First-principles data

WMoSSe3 (Cm), biaxially strained by -2.4% in the (100) plane by PBE+D3(BJ) => largest Mo–ligand distance in the first coordination shell 2.521 Å, out-of-plane strain ε⊥ for the (100) orientation 0.953 %
Mo4S3Te5 (Pm), biaxially strained by -1.5% in the (001) plane by PBE+D3(BJ) => largest Mo–ligand distance in the first coordination shell 2.720 Å, out-of-plane strain ε⊥ for the (001) orientation 0.723 %